According to DFT (PBE), a Lu dopant on an Y site in hexagonal YRu3AlSi (P-6m2) (1 out of 6) has an electronic density of states near the Fermi level (within about 0.4 eV) of 0.928 states/eV per atom.
At the r2SCAN meta-GGA level, Cr3Si-type trimolybdenum silicide shows an electronic density of states near the Fermi level (within about 0.4 eV) of 0.442 states/eV per atom.
According to DFT (PBEsol), an O dopant on a C site in trigonal TaNbCN (P3m1) (1 out of 9) has an electronic density of states near the Fermi level (within about 0.4 eV) of 0.432 states/eV per atom.
According to MS2, a neutral Co-on-Nb antisite defect in cubic ordered Ta0.5Nb0.5Co2 (F-43m) (cell size N_atoms = 24) has an electronic density of states near the Fermi level (within about 0.4 eV) of 0.914 states/eV per atom, a spin polarization near EF of 3.34 %, a total spin moment ms of the cell of 20.08 Bohr magnetons and a largest atomic spin magnetic moment of 1.660 Bohr magnetons.
At the r2SCAN meta-GGA level, orthorhombic VTaS4 (Cmmm) shows an electronic density of states near the Fermi level (within about 0.4 eV) of 0.442 states/eV per atom, a spin polarization near EF of 55.70 % and a largest atomic spin magnetic moment of 1.440 Bohr magnetons.
At the DFT-LDA level, delta-AuSn shows an electronic density of states near the Fermi level (within about 0.4 eV) of 0.333 states/eV per atom.
At the DFT-LDA level, a S dopant on a N site in tetragonal Hf4CN2 (I4/mmm) (1 out of 10) shows an electronic density of states near the Fermi level (within about 0.4 eV) of 0.416 states/eV per atom.
At the PBE+D3(BJ) level, Ta3NbN4Br4 (P3m1) shows an electronic density of states near the Fermi level (within about 0.4 eV) of 0.427 states/eV per atom and a NbNBr–TaNBr mixing energy (P3m1 endmembers as reference) of 10.04 meV/atom.
According to DFT (PBEsol), a N dopant on a C site in hexagonal ScCrC2 (P63/mmc) (1 out of 16) has an electronic density of states near the Fermi level (within about 0.4 eV) of 0.490 states/eV per atom.
According to DFT (PBEsol), Ti substituting for Mn in Heusler Co2MnGa (Fm-3m) (1 in 8) has an electronic density of states near the Fermi level (within about 0.4 eV) of 0.573 states/eV per atom, a spin polarization near EF of 63.64 %, a total spin moment ms of the cell of 29.48 Bohr magnetons and a largest atomic spin magnetic moment of 2.642 Bohr magnetons.
According to DFT (PBE), monoclinic In6PAs3Sb2 (Cm) has an electronic density of states near the Fermi level (within about 0.4 eV) of 0.347 states/eV per atom.
According to AM05, a Mo dopant on a W site in hexagonal tungsten monocarbide (x_Mo = 12.5%) has an electronic density of states near the Fermi level (within about 0.4 eV) of 0.160 states/eV per atom.
At the DFT (PBEsol) level, an As dopant on an O site (next to 2 Ti) in tetragonal Sr2TiNbO6 (P4/mmm) (x_As = 8.33%) shows an electronic density of states near the Fermi level (within about 0.4 eV) of 0.172 states/eV per atom.
According to DFT-LDA, orthorhombic ordered Zr0.2Ti0.8N (Immm) has an electronic density of states near the Fermi level (within about 0.4 eV) of 0.424 states/eV per atom.
According to SCAN, a neutral Co-on-Ge antisite in Heusler FeCo2Ge (Fm-3m) (32-atom cell) has an electronic density of states near the Fermi level (within about 0.4 eV) of 0.268 states/eV per atom, a spin polarization near EF of 20.38 %, a total spin moment ms of the cell of 49 Bohr magnetons and a largest atomic spin magnetic moment of 3.051 Bohr magnetons.
According to r²SCAN+rVV10, hexagonal NbSeTe (P-6m2) (remark: doubtful) has an electronic density of states near the Fermi level (within about 0.4 eV) of 0.781 states/eV per atom.
At the DFT (PBEsol) level, a C dopant on a N site in rhombohedral calcium subnitride (R-3m) (x_C = 14.3%) shows an electronic density of states near the Fermi level (within about 0.4 eV) of 0.362 states/eV per atom.
According to DFT (PBE), ZrNb3C4 (R-3m) has an electronic density of states near the Fermi level (within about 0.4 eV) of 0.334 states/eV per atom.
At the DFT (PBEsol) level, orthorhombic NbIrSi (Pnma) shows an electronic density of states near the Fermi level (within about 0.4 eV) of 0.392 states/eV per atom.
At the DFT (PBEsol) level, rhombohedral Fe2Co (R32) shows an electronic density of states near the Fermi level (within about 0.4 eV) of 1.547 states/eV per atom.
According to DFT (PBEsol), rhombohedral Al2CS (R3m) has an electronic density of states near the Fermi level (within about 0.4 eV) of 0.142 states/eV per atom.
According to optB88-vdW, B2 nickel monoaluminide has an electronic density of states near the Fermi level (within about 0.4 eV) of 0.435 states/eV per atom.
At the DFT (PBE) level, C substituting for N in rock-salt HfN (Fm-3m) (1 in 16) shows an electronic density of states near the Fermi level (within about 0.4 eV) of 0.299 states/eV per atom.
According to PW91, a H dopant on a C site in rhombohedral CSi7 (R3m) (1 out of 4) (remark: doubtful: the average over energy may be far from the value at the Fermi level itself, and can even change the other way) has an electronic density of states near the Fermi level (within about 0.4 eV) of 0.076 states/eV per atom.
According to r2SCAN meta-GGA, TaW (P2/m) has an electronic density of states near the Fermi level (within about 0.4 eV) of 0.731 states/eV per atom.
According to r2SCAN meta-GGA, rhombohedral ordered PdSi0.25Ge0.75 (R3) (remark: doubtful: the average over energy may be far from the value at the Fermi level itself, and can even change the other way) has an electronic density of states near the Fermi level (within about 0.4 eV) of 0.360 states/eV per atom.
According to DFT (PBE), a Pd dopant on a Co site in B2 CoFe (x_Pd = 12.5%) (remark: doubtful) has an electronic density of states near the Fermi level (within about 0.4 eV) of 0.805 states/eV per atom and a spin polarization near EF of -63.13 %.
At the WC level, inverse perovskite Ti3InC shows an electronic density of states near the Fermi level (within about 0.4 eV) of 0.715 states/eV per atom.
According to DFT (PBEsol), Al substituting for Si (next to 6 Co, 1 Ni and 6 Si) in Co3NiSi4 (R3) (12.5% Al) has an electronic density of states near the Fermi level (within about 0.4 eV) of 0.294 states/eV per atom.
At the MS2 level, trigonal ordered MoSSe0.25Te0.75 (P3m1) shows an electronic density of states near the Fermi level (within about 0.4 eV) of 0.076 states/eV per atom.
According to PBE+D3(BJ), an As dopant on a S site (next to 1 Mo and 2 W) in orthorhombic WMo2VS8 (Pmm2) (x_As = 12.5%) (remark: doubtful) has an electronic density of states near the Fermi level (within about 0.4 eV) of 0.463 states/eV per atom.
According to GFN1-xTB (tight binding), an As dopant on a Se site (site 4 of 4) in trigonal NbWSe4 (P-3m1) (1 out of 24) has an electronic density of states near the Fermi level (within about 0.4 eV) of 0.643 states/eV per atom.